First-principles data

According to PET-MAD-S 1.6+D3(BJ) (machine-learned potential), monoclinic In4Ag2LiNaS8 (C2) has a mixing enthalpy with respect to I-4 LiAgIn2S4 and I-4 NaAgIn2S4 of 5.398 meV/atom.